Simulation summary

Ca2Pd4As3P (#115) by r2SCAN meta-GGA -> formation energy -0.8 eV/atom
Zr4AgN2 (Cmcm) by r2SCAN meta-GGA -> formation energy -1.2 eV/atom
La6AgIn3 (#11) by r2SCAN meta-GGA -> formation energy -0.4 eV/atom
BaZnOTe (#186) by r2SCAN+rVV10 -> formation energy -1.8 eV/atom
NaPd3Si2 (Imm2) by r2SCAN meta-GGA -> formation energy -0.6 eV/atom
RbZnScTe3 (#63) by r2SCAN+rVV10 -> formation energy -1.2 eV/atom
Y3ScIn2 (#65) by r2SCAN meta-GGA -> formation energy -0.4 eV/atom
Na2TlPSe4 (#114) by r2SCAN+rVV10 -> formation energy -0.7 eV/atom
RbAuNpSe3 (#63) by r2SCAN+rVV10 -> formation energy -1.3 eV/atom
Zr3Zn4 (#139) by r2SCAN meta-GGA -> formation energy -0.2 eV/atom
Sr2Au3Ga4Bi (#115) by r2SCAN meta-GGA -> formation energy -0.6 eV/atom
Cs2PbAs2S6 (P-3m1) by r2SCAN+rVV10 -> formation energy -0.7 eV/atom